Calculated properties

[PBEsol] HgZn₂Te₃ (space group Cm), Cl_Te (site 1 of 6), on 1 of 18 sublattice sites (remark: doubtful): substitution energy = 0.0 eV
[HSE06] ScNiAl₄ (space group P2₁/m), Hg_Al (4-fold site), on 1 of 16 sublattice sites: substitution energy = 1.1 eV
[HSE06] BaMgCu₂ (space group P6₃/mmc), Mn_Cu, on 1 of 16 sublattice sites: substitution energy = 0.7 eV
[HSE06] Fr₂ZnSe₂ (space group Ibam), Al_Zn, on 1 of 6 sublattice sites (remark: doubtful: it includes the strain energy of another functional's geometry): substitution energy = 0.9 eV